tetragonal CaPdCuGa₂ [I-4m2]; optB88-vdW; electronic DOS in a window of about ±0.2 eV centered on the Fermi energy: 0.451 states/eV per atom
hexagonal NaGeAs [P6₃mc]; WC; atomic volume: 23.8 A^3/atom